Fr2NiCl6 (francium nickel chloride) (Fm-3m), (110) surface, d_slab = 10.9 Å by r2SCAN+rVV10 => IP 6.91 eV
Ca4FeO5 (calcium iron oxide) (I4/m), (100) surface, d_slab = 14.7 Å by MS-B86bl => IP 1.69 eV
CsYSnCl6 (cesium yttrium tin chloride) (P312), (11-20) surface, d_slab = 14.3 Å by HSE12s => IP 6.92 eV
Sc2GaAlN4 (C2/m), (010) surface, 6.1 Å film by LDA => IP 4.32 eV
BaWN3 (barium tungsten nitride) (C2/m), (110) surface, d_slab = 14.9 Å by HSE => IP 2.96 eV
TiHfSSe3, two-dimensional (2D) nanosheet by HSEsol => IP 5.95 eV
BaAgF5 (barium silver fluoride) (P-1), (100) surface, d_slab = 8.3 Å by r2SCAN+D3(BJ)-ATM => IP 7.00 eV
Sr4O3F2 (C2/m), (001) surface, 15.3 Å film by LDA => IP 4.99 eV